First-principles data

Co at the (10-11)[1-210] symmetric tilt grain boundary in hcp Ru (one solute atom per 0.66 nm²) was studied in DFT (r2SCAN) (remark: not checked against measurements), where its E(solute at its most stable site on either fracture surface) − E(solute on a substitutional site in bulk Ru) equals -0.57 eV.